Within DFT (PBEsol), the band of the C-H stretch of CH2 bonded to C and N (the lower in wavenumber of 2 such; one mode per cell) at the reacting site after the step Ge-H* + Hf(NEtMe)4 → Ge-NEtMe* + HfH(NEtMe)3 on H–Ge(100)(2×1) with one Ge–H bond per dimer atom (1.3 nm² cell) (remark: the product may have lower forms) is found to have an avg. bond length (stretching bonds) of 1.118 Å. Within r2SCAN+rVV10 on rev-vdW-DF2 geometries, an ordered monolayer of the alcohol C10H5F17O (R-OH → RO* + ½ H2, R = 1H,1H,2H,2H-perfluorodecyl) on bare Ag(111) surface (3.47 molecules per nm², 1 per cell) (remark: this kind of calculation missed its lab check; such changes were mostly too negative) is found to have a work function shift ΔΦ on coating of 1.34 eV. Within r2SCAN meta-GGA, an added Si atom in a-Ni₅₀Zr₅₀ (relaxed from the largest voids, mean over sites) (remark: not checked against measurements; a learned potential made the glass) is found to have an insertion energy relative to bulk Si of -1.28 eV and a saddle-point energy of the lowest-barrier hop relative to bulk Si of -0.48 eV. Within RPBE//r2SCAN+rVV10, the reaction O-GaEt2* + O3 → O-GaEt(CH2CH2-OOOH)* (oxidant's insertion; following O-H* + GaEt3 → O-GaEt2* + C2H6; the grafted Ga is bonded to one O and one OH of the surface) on α-cristobalite SiO₂(101) surface with a single-silanol density of 4.9 nm⁻² (1.63 nm² cell) (remark: not checked against measurements) is found to have an energy of the product relative to the separated reactants of -1.38 eV and a ΔE_rxn from the separated reactants to the product, at the most favourable site found of -1.68 eV. The band of the antisymmetric deformation of CH3 bonded to N (mixed with the antisymmetric deformation of CH3 bonded to C; 6 modes per cell) at the reacting site after the step N-H* + Hf(NEtMe)4 → N-Hf(NEtMe)3* + HNEtMe on Si(100)-(2×1), with one NH2 and one H on each dimer, and every NH2 on the same side of the row (1.2 nm² cell) was studied in rev-vdW-DF2 (remark: the product may have lower forms), where its harmonic freq. (intensity-weighted avg.) equals 1435 cm⁻¹. the reaction H2* → 2 H* on Ru(0001) precovered with 3.1 Me-amd per nm² (1.59 nm² cell, Me-amd: N,N'-dimethylacetamidinate) was studied in optB88-vdW//rev-vdW-DF2 (remark: the same calculation in rev-vdW-DF2 missed its lab check on clean surfaces' barriers; no saddle was found on the path; the clean surface's cell may differ in width), where its coverage-induced shift of the proposed path's energy maximum (vs. clean surface, gas-phase reference) equals 0.17 eV. intergranular diffusion of S along the Σ9 (114)[11̄0] symmetric tilt boundary in fcc Ir was studied in RPBE (remark: the same calculation in r2SCAN missed its lab check), where its sum of migration energy along [11̄0] and any defect formation energy equals 0.80 eV, its sum of migration energy along [221̄] and any defect formation energy equals 2.71 eV, its activation energy in the easiest direction minus the bulk value equals -1.82 eV and its effective boundary activation energy with segregation, Qgb + E_seg, minus the bulk activation energy (lowest-Q direction) equals -3.31 eV. Within HISS, the Si3≡C• center with its central C replaced by Sb near the polar-face 4H-SiC/SiO₂ interface (1.0 Å into the 4H-SiC from interface 2, the C face, (000-1), of 4H-SiC against SiO2) (remark: one site in one model; shallow levels aren't counted; its depth differs with its charge) is found to have an equilibrium charge state for EF = E_VBM of 4H-SiC of 1 e and a q at EF = E_CBM (4H-SiC) of 0.00 e. Within optB88-vdW//rev-vdW-DF2, the reaction Al(acac)Cl* → Al(acac)* + Cl* on Al-terminated NiAl(100) (acac: acetylacetonate) (remark: this method puts whole depositions too far uphill) is found to have a reaction energy with each species adsorbed separately of 0.57 eV. Ordered W-for-Ti substitution (1 per 8 Ti sites) in TiN (Fm3̄m, #225) (neutral Ti7WN8 cell of symmetry Fm-3m, in tension along [100], other stresses relaxed) was studied in r2SCAN meta-GGA, where its transverse strain perpendicular to the loading direction and to [010] at 13.6% tensile strain equals -2.0 %, its transverse strain perpendicular to the loading direction and to [010] at 15% tensile strain equals -2.2 % and its transverse strain perpendicular to the loading direction and to [010] at 17.5% tensile strain equals -2.5 %. An O atom (neighbours Zn at 1.99 Å (which has 4 O), Zn at 2.00 Å (4 O), Zn at 2.06 Å (4 O), In at 2.20 Å (4 O); 2.74 Å from the defect) at an O vacancy (charge +2; the missing O was bonded to 1 In and 3 Zn; nearest metals Zn at 2.3 Å, Zn at 2.3 Å, Zn at 2.5 Å, In at 2.5 Å and Zn at 3.1 Å) in amorphous In-Zn oxide (In:Zn = 1:3) (1 eV broadening, energy scale calibrated to ZnO's measured peak) was studied in r2SCAN with a full core hole (remark: such values missed their lab check; a learned potential made the glass; includes a lasting rearrangement of the glass), where its O K-edge absorption threshold (taken at a cross-section of 0.25 Mb) equals 531.54 eV, its E_centroid (O K-edge XAS, 528–548 eV) equals 538.45 eV, its O K-edge XANES peak energy (peak 1 of 3) equals 533.1 eV, its absorption peak position E_peak at the O K edge (peak 2 of 3) equals 536.6 eV and its hν at O K-edge XAS peak 3 of 3 equals 540.8 eV. Within HSE06 on r2SCAN geometries, an In atom (bonded to 5 O; 2.87 Å from the defect) at an O vacancy (charge 0; the missing O was bonded to 2 In and 2 Ga; nearest metals In at 2.0 Å, Ga at 2.0 Å, Ga at 2.4 Å, In at 2.9 Å and In at 3.4 Å) in indium gallium oxide (amorphous, 1 In per 1 Ga) (remark: such values missed their lab check, which had only other elements; a learned potential made the glass; the sign means little, as η is near 1) is found to have a ¹¹⁵In C_Q of 233 MHz. Within harmonic transition-state theory on optB88-vdW//rev-vdW-DF2, the reaction H2* → 2 H* on Al-terminated Al3Ti(110) precovered with 21.4 H per nm² (1.4 nm² cell) (remark: the same calculation in rev-vdW-DF2 missed its lab check on clean surfaces' barriers; the surface itself rearranges; the barrier may be too high, as the path starts above the reactants' lowest state; the layer rearranges into a higher form than its reference, and a lower one may exist; DFT didn't follow the whole path) is found to have a log10(k_rev/s⁻¹) at 300 °C, per site at unit coverages of 0.9. Within HSE06 hybrid DFT, the complex formed by a substitutional Mg impurity at the Si site and a substitutional B impurity at the Si site in β-Si₃N₄ (in its lowest form at each charge) (remark: the supercell may bias an open shell's anisotropy; not checked against measurements) is found to have a minimum principal component of the elastic dipole tensor for q = 0 (positive = expansive) of -10.5 eV, an intermediate principal elastic dipole component, charge 0 (sign convention: positive = expansive) of 11.7 eV and a highest principal component of the elastic dipole tensor, P_max (charge state 0, positive for expansion of the host) of 19.9 eV. the reaction Rh(cod)(Cp)* → Rh(Cp)* + cod* on Rh(211) precovered with 11.2 H per nm² (1.78 nm² cell, cod: 1,5-cyclooctadiene) was studied in r2SCAN+rVV10//rev-vdW-DF2 (remark: the same calculation in rev-vdW-DF2 missed its lab check on clean surfaces' barriers; DFT didn't follow the whole path; the slab's lower magnetic state isn't used), where its TS energy vs. gas-phase reactant equals -1.25 eV. non-polar orthorhombic (Pbcn) HfO2 with Be on 3.12% of the cation sites and compensating vacancies on 1.56% of the O sites (clamped to the polar phase's (111) plane at +2% biaxial strain, in its own lowest orientation, one quasi-random Hf31BeO63 cell) was studied in r2SCAN+rVV10, where its ECN(Be) equals 3.0, its average bond length lav of Be equals 1.558 Å, its ECN(Hf) equals 5.8, its average bond length lav of Hf equals 2.085 Å, its ECN(O) equals 2.8 and its average bond length lav of O equals 2.061 Å. hydroxylated (001)-oriented monoclinic ZrO₂ with 7.5 bridging OH nm⁻², plus 1.9 adsorbed HF nm⁻² (1.07 nm² cell) was studied in r2SCAN+rVV10, where its avg. Bader partial charge prior to modification, surface O binding 1 added H equals -1.25 e, its post-modification mean Bader charge of surface O bound to 1 added H equals -1.27 e, its mean d(O–Zr) of intact back bonds, pre-modification, surface O receiving 1 added H equals 1.991 Å and its mean bond distance from surface O carrying 1 added H to its back-bonded Zr neighbours, intact bonds, after modification equals 2.171 Å. Within r2SCAN meta-GGA, C on O's site next to Si on Al's site in alpha-Al2O3 (R-3c) (charge 0, C1 symmetry, local vibrational mode: the only one, mainly a stretch of Si-C) (remark: its lab check passed, but had no case like this) is found to have a ²⁸Si→³⁰Si isotope shift of the harmonic frequency for the defect's Si atom of -4.2 cm⁻¹ and a Δω_harm (¹²C→¹³C at defect C) of -30.3 cm⁻¹. an O vacancy close to the SiO₂/Al₀.₂₅Ga₀.₇₅N interface for the two polar orientations of Al₀.₂₅Ga₀.₇₅N (2.7 Å into the amorphous SiO2 from interface 2, the N face, (000-1), of Al0.25Ga0.75N against SiO2, at a site bonded to 2 Si) was studied in HISS (remark: one site in one model; one charge is only metastable; includes a wider rearrangement of the stack; not converged with the cell's size; the same calculation in HSE06 missed its lab check), where its energy of the +2/+1 transition level relative to the valence-band edge of Al₀.₂₅Ga₀.₇₅N equals 4.75 eV. Within PBE0-D3(BJ)/SMD//B3LYP-D4, the aqueous cleavage of the Si-O bond of Si(OH)2-O in the ring Si(OH)2O(SiH2O)2 (a cluster model of strained SiO2) by HO2⁻ (keeping its O-O bond) (3 further explicit waters, etchant at 1 mol/L, associative path) (remark: this method missed its lab check) is found to have a Gibbs free energy of the reactant complex relative to the separated reactants at 25 °C of -25.5 kJ mol⁻¹, a first transition-state free energy referenced to the reactants at infinite separation (silicon–oxygen bond formation, 25 °C) of 26.2 kJ mol⁻¹, a ΔG(INT) vs. separated reactants (adduct, 25 °C) of 2.8 kJ mol⁻¹, a ΔG(isolated reactants → transition state 2) for cleavage of the Si–O bond at 25 °C of 33.8 kJ mol⁻¹ and a ΔG of the product complex vs. separated reactants (25 °C) of -14.9 kJ mol⁻¹. A surface Hf atom (bonded to 6 O, and to Cl of the adsorbate; 1.9 Å below the adsorbate-free surface's top heavy atom; one of 2 alike) beside intact adsorbed WCl6 on OH-terminated m-HfO₂(1̄11) (terminal OH: 2.3 nm⁻², bridging OH: 2.3 nm⁻²) (coverage 0.76 per nm²) was studied in HSE06 ΔSCF on r2SCAN+rVV10 geometries (remark: its lab check passed, but had no case like this; at best metastable, as a reacted form is lower; a bond of the surface opens; less sure for a transition metal in a compound), where its XPS chemical shift of Hf 4f7/2 from the substrate component equals 0.12 eV. A substitutional Pt impurity at the Ga site in CuAu-I ordered In₀.₅Ga₀.₅As (an ordered alloy, in its lowest form at each charge) was studied in DD-r2SCAN (remark: not checked against measurements), where its minimum principal component of the elastic dipole tensor for q = 0 (positive = expansive) equals -6.2 eV, its intermediate principal elastic dipole component, charge 0 (sign convention: positive = expansive) equals -2.0 eV and its highest principal component of the elastic dipole tensor, P_max (charge state 0, positive for expansion of the host) equals 4.6 eV. Within LAK on r2SCAN geometries, an In atom (bonded to 6 O; 2.86 Å from the defect) at interstitial H (charge +1; as a hydroxyl; nearest metals Zn at 2.4 Å, In at 2.6 Å, In at 2.8 Å, In at 2.9 Å and In at 3.0 Å) in indium zinc oxide (amorphous, 2 In per 1 Zn) (remark: such values missed their lab check, which had only other elements; a learned potential made the glass; the structure isn't a minimum in HSE06) is found to have a ¹¹⁵In C_Q of -181 MHz. An ordered monolayer of the sulfonic acid C8H18O3S (R-SO3H → RSO3* + H*, R = octyl, H* on a surface anion) on adsorbate-free GaN(101̄0) (3.04 molecules per nm², 1 per cell) was studied in BEEF-vdW on rev-vdW-DF2 geometries (remark: not checked against measurements), where its per-molecule reaction energy ΔEr (from the uncoated surface and gaseous reactant, ΔEr < 0 favorable) equals -4.09 eV. SiH₂Cl₂ on Si-terminated TaSi₂(101̄2) with 7.9 Br atoms per nm² preadsorbed (1.53 nm² cell) was studied in rev-vdW-DF2 (remark: the surface itself rearranges; an adsorbed state may be short-lived; it may split as it lands; the layer has a lower arrangement that the search missed; may include a further rebuilding of the surface), where its net charge of the adsorbed species by Bader analysis equals 0.00 e, its adsorbate-induced work function change equals -0.12 eV and its largest harmonic frequency of the adsorbed species equals 2218 cm⁻¹. Within r2SCAN meta-GGA, a Ga atom (with a share of the trapped electrons; neighbours O at 1.86, 1.94, 1.97 and 2.02 Å; nearest metal Ga at 2.60 Å; 1.61 Å from the defect) at an O vacancy (charge 0; the missing O was bonded to 3 Ga; nearest metals Ga at 1.4 Å, Ga at 1.6 Å, Ga at 2.0 Å, Ga at 2.8 Å and Zn at 3.1 Å) in gallium zinc oxide (amorphous, 5 Ga per 1 Zn) (remark: such values missed their lab check; a learned potential made the glass) is found to have a NQCC C_Q for Ga-71 of 10.3 MHz and an EFG asymmetry parameter η of 0.53. The complex formed by a C-site vacancy and a substitutional vanadium impurity at the Si site in 4H-SiC (P6₃mc, #186) (4H polytype, charge 0, spin 1/2, on the hexagonal site of C and the hexagonal site of Si, about Cs symmetry, nucleus: V with 3 C at 2.05 Å, part of the defect and with the most spin) was studied in DD-PBE0 on HSE06 geometries (remark: transition-metal guests' couplings missed their lab check; the orbital term is left out, and may be large), where its isotropic hyperfine constant a_iso of vanadium-51 equals -66.4 MHz and its A_dip(⁵¹V) (A∥ = A_iso + 2A_dip) equals -43.3 MHz. Within ωB97M-V/C-PCM//B3LYP-D4, Si–O bond cleavage in SiF₃-OHf(OH)₃ (hafnium silicate cluster model) by HF in aqueous solution (3 further explicit waters, etchant at 1 mol/L, associative path) (remark: this method missed its lab check; includes the metal's uptake of water; the metal may hold too few waters; forms with a further bridge, which can be much lower, were left out) is found to have a Gibbs free energy of the reactant complex relative to the separated reactants at 25 °C of -72.5 kJ mol⁻¹, a first transition-state free energy referenced to the reactants at infinite separation (silicon–fluorine bond formation, 25 °C) of -60.9 kJ mol⁻¹, a Gibbs energy change from the separated reactants to the first intermediate (adduct) at 25 °C of -80.6 kJ mol⁻¹, a free energy of the second transition state (2 hydrogen transfers) with respect to the isolated reactants at 25 °C of -43.0 kJ mol⁻¹, a Gibbs free energy change from the separated reactants to the second intermediate, an adduct, at 25 °C of -57.5 kJ mol⁻¹ and a ΔG(TS3, Si–O formation) vs. separated reactants at 25 °C of -49.6 kJ mol⁻¹. Within rev-vdW-DF2, the sublimation 1/2 Zn2(C6H14O2PSe2)4(s) → ZnC12H28O4P2Se4(g) (C6H14O2PSe2 has SMILES CC(C)OP(=[Se])([Se-])OC(C)C) (molecular crystal, space group C2/c, 2 formula units per primitive cell) (remark: this method missed its lab check on differences between like compounds; this functional's sublimation energies depend on the pseudopotentials) is found to have a sublimation energy at 0 K without ZPE of 154.7 kJ mol⁻¹ and an approximate solid-to-gas enthalpy change at 298 K (static energy change − 2RT) of 149.7 kJ mol⁻¹. Within HSE06 hybrid DFT, the complex formed by a Zn-site vacancy and a substitutional Ag impurity at the Zn site in ZnO (charge +1, spin 1, about C1 symmetry, nucleus: O with 1 Ag at 1.89 Å and 2 Zn at 1.92 to 1.93 Å, 3.67 Å from the atom with the most spin) (remark: the ground state is unsure) is found to have a ¹⁷O Fermi contact term of 0.44 MHz, a ¹⁷O anisotropic hfi parameter (A∥ − a)/2 of 6.50 MHz, an eQV_zz/h at the ¹⁷O nucleus of -10.1 MHz, an EFG asymmetry parameter η of 0.60, a local spin population from Voronoi analysis of -0.014 electrons and a site-projected net spin of p character (PAW sphere) of -0.011 electrons. An O atom (bonded to 2 Ga and 2 Zn; 3.80 Å from the defect) at interstitial H (charge +1; as a hydroxyl; nearest metals Zn at 2.3 Å, Ga at 2.5 Å, Ga at 2.6 Å, Zn at 2.7 Å and Ga at 3.1 Å) in amorphous In-Ga-Zn oxide (In:Ga:Zn = 1:3:6) was studied in r2SCAN meta-GGA (remark: not checked against measurements; a learned potential made the glass; without the cell's charged background, about 0.2 eV higher per unit of positive charge; with the core hole its sign may differ), where its initial-state O 1s core-level shift (CLS) from the mean O binding energy in the defect-free film equals 1.11 eV and its initial-state ΔBE(O 1s) vs. the same atom without the defect equals 0.27 eV. BAs (F4̄3m, #216) (in shear on (001) along [110], other stresses relaxed) was studied in r2SCAN meta-GGA, where its ρv² of the slowest elastic wave under 24.5% shear strain equals 20.9 GPa.